Simulation summary

orthorhombic V<sub>2</sub>O<sub>5</sub> (Fdd2), neutral H<sub>i</sub>, simulation box of 28 atoms / WC / total spin moment m<sub>s</sub> of the cell: 1 μB / highest spin moment of any atom: 0.639 μB
hexagonal Zr<sub>5</sub>InPb<sub>3</sub> (P6<sub>3</sub>/mcm), Sc<sub>Zr</sub> (7-fold site), 1-in-20 replacement / LDA / N(E) within ~0.4 eV of E<sub>F</sub>: 0.743 states/eV per atom
monoclinic La<sub>2</sub>Ni<sub>3</sub>Si<sub>2</sub>(1 0 0) slab (C2/m), slab thickness = 9.5 Å / PBEsol / N(E) within ~0.2 eV of E<sub>F</sub>: 0.702 states/eV per atom
monoclinic TaW<sub>3</sub>S<sub>7</sub>Se (Pm) / GFN1-xTB (tight binding) / N(E) within ~0.4 eV of E<sub>F</sub>: 0.396 states/eV per atom
CdZn4Te5 (I-4), (100) surface, 19.4 Å film / PBEsol / γ<sub>surf</sub>: 0.59 J m-2
tetragonal Sc<sub>5</sub>RuAl<sub>4</sub>(1 1 0) slab (P4/mmm), slab thickness = 4.7 Å / LDA (remark: doubtful: it includes the strain energy of another functional's geometry) / γ<sub>surf</sub>: 1.75 J m-2
trigonal Mg<sub>3</sub>Y<sub>3</sub>AuCu<sub>2</sub> (P31m), neutral Au<sub>Cu</sub>, simulation box of 27 atoms / v2-sregTM / N(E) within ~0.4 eV of E<sub>F</sub>: 0.842 states/eV per atom
monoclinic ordered Rb<sub>0.5</sub>Na<sub>0.5</sub>PbSb<sub>0.75</sub>As<sub>0.25</sub> (Cm) / r2SCAN / B<sub>0</sub>: 22 GPa
cubic CaPd<sub>7</sub> (Fm-3m), Au<sub>Pd</sub> (next to 12 Pd), 1-in-28 replacement / PBEsol / N(E) within ~0.4 eV of E<sub>F</sub>: 1.131 states/eV per atom
Ta2NbW2Mo4 (C2/m) / SCAN+rVV10 (remark: doubtful: it includes the strain energy of another functional's geometry) / formation energy from the elements: -0.14 eV per atom
monoclinic CaMgAg<sub>2</sub>Au<sub>3</sub> (C2) / PBEsol / average volume per atom: 19.0 Å^3/atom
orthorhombic Y<sub>3</sub>Ir(0 1 0) slab (Pnma), slab thickness = 9.2 Å / PBEsol / N(E) within ~0.2 eV of E<sub>F</sub>: 1.329 states/eV per atom